Calculated properties

## BaCu$_2$Si [Pmmn]
BLYP results
density of states within about 0.2 eV of the Fermi level: 0.360 states/eV per atom

## Ce$_2$GeCl$_2$ [P$\bar{3}$m1], under an applied pressure of 8 GPa
PBEsol+SOC results
density of states within about 0.2 eV of the Fermi level: 2.804 states/eV per atom
largest spin moment on one atom: 0.696 μB
largest orbital moment on one atom, in size: 0.661 μB

## Pt2Sn3 [R-3c]
DFT-r2SCAN results
remark: doubtful
density of states within about 0.2 eV of the Fermi level: 0.322 states/eV per atom

## Zr$_4$O$_2$SbS [P$\bar{6}$m2]
HISS results
density of states within about 0.2 eV of the Fermi level: 0.375 states/eV per atom

## NiAgCu$_2$In$_2$ [P3m1]
BLYP results
density of states within about 0.2 eV of the Fermi level: 0.322 states/eV per atom

## Nb$_5$Ni$_2$ [I4/mmm], under an applied pressure of 16 GPa
DFT (LDA) results
density of states within about 0.2 eV of the Fermi level: 0.957 states/eV per atom

## Mg$_6$CdAl [P4/mmm]
DFT (LDA) results
density of states within about 0.2 eV of the Fermi level: 0.395 states/eV per atom

## NaCl-type InTe, uniaxially strained by -2% along [110]
DFT-PBEsol results
density of states within about 0.2 eV of the Fermi level: 0.459 states/eV per atom
mean Fermi velocity: 10.09 10⁵ m/s
energy relative to the unstrained cell: 1.852 meV/atom
uniaxial stress, positive in tension: -0.990 GPa

## HfTi$_3$C$_3$Si [R3m]
DFT-PBEsol results
density of states within about 0.2 eV of the Fermi level: 0.282 states/eV per atom

## MoIrCo5Al [Amm2]
AM05 results
density of states within about 0.2 eV of the Fermi level: 1.180 states/eV per atom

## EuSi$_2$ [I4$_1$/amd]
DFT-r2SCAN results
density of states within about 0.2 eV of the Fermi level: 0.482 states/eV per atom
spin polarisation near the Fermi level: 51.57 %
largest spin moment on one atom: 6.721 μB

## Sn3Zn2Te5 [R-3m], at 6 GPa
r2SCAN+rVV10 results
density of states within about 0.2 eV of the Fermi level: 0.186 states/eV per atom

## Ti5WRe4 [P4/mmm], at 4 GPa
DFT (LDA) results
density of states within about 0.2 eV of the Fermi level: 0.944 states/eV per atom

## Ni$_3$AgSn$_3$ [Cm]
DFT-r2SCAN results
density of states within about 0.2 eV of the Fermi level: 0.483 states/eV per atom

## YScNb$_3$C$_4$ [Cm], -2.4% equibiaxial strain in (001)
DFT-HSE06 results
density of states within about 0.2 eV of the Fermi level: 0.236 states/eV per atom
energy relative to the unstrained cell: 23.65 meV/atom
mean in-plane stress, positive in tension: -12.26 GPa

## Mn$_5$Pd [P$\bar{3}$m1], in the Co$_5$Pd lattice
DFT-r2SCAN results
remark: doubtful
density of states within about 0.2 eV of the Fermi level: 0.916 states/eV per atom
spin polarisation near the Fermi level: 2.36 %
largest spin moment on one atom: 3.383 μB

## MoNiAg2Al6 [Amm2], at 9 GPa
vdW-DF-cx results
density of states within about 0.2 eV of the Fermi level: 0.309 states/eV per atom

## LaBiS [P4/nmm]
v2-sregTM results
remark: doubtful: the k-mesh, or the interpolation on it, may be too coarse
density of states within about 0.2 eV of the Fermi level: 0.085 states/eV per atom

## alpha-Ta, +1% equibiaxial strain in (111)
DFT-HSE06 results
density of states within about 0.2 eV of the Fermi level: 1.090 states/eV per atom
mean Fermi velocity: 6.932 10⁵ m/s
energy relative to the unstrained cell: 2.050 meV/atom
mean in-plane stress, positive in tension: 2.463 GPa

## Mo$_2$FeGaN [P4/mmm]
PBEsol+SOC results
density of states within about 0.2 eV of the Fermi level: 0.565 states/eV per atom
largest spin moment on one atom: 1.524 μB
largest orbital moment on one atom, in size: 0.076 μB

## Cr$_7$Ir [P4/mmm], in the Co$_7$Ir lattice
DFT-PBEsol results
density of states within about 0.2 eV of the Fermi level: 1.167 states/eV per atom

## Pb$_2$Sn$_2$MgS$_5$ [R3m], under an applied pressure of 2 GPa
DFT (LDA) results
density of states within about 0.2 eV of the Fermi level: 0.024 states/eV per atom

## Co$_8$Ru [I4/mmm]
DFT-PBEsol results
remark: doubtful: two programs disagree under PBEsol
density of states within about 0.2 eV of the Fermi level: 1.485 states/eV per atom
spin polarisation near the Fermi level: -29.09 %

## MgTiZnGa [Pmmm]
LDA (VWN) results
density of states within about 0.2 eV of the Fermi level: 0.462 states/eV per atom
mean Fermi velocity: 4.291 10⁵ m/s